At the r2SCAN+rVV10 level, Br<sub>3</sub>I<sub>4</sub>Rb<sub>8</sub> [C2/m, No. 12] shows an electron effective mass in a direction tilted 3 degrees from the a axis of 1.8 m_0 and an electron mass transverse to that direction of 0.72 m_0.